First-principles data

When a neutral oxygen vacancy defect (5-fold site) in Ca6VO8 (#139) (30-atom cell) is calculated with HSE06 (remark: doubtful: the average over energy may be far from the value at the Fermi level itself, and can even change the other way), the average DOS within approximately ±0.4 eV of the Fermi level is 0.065 states/eV per atom.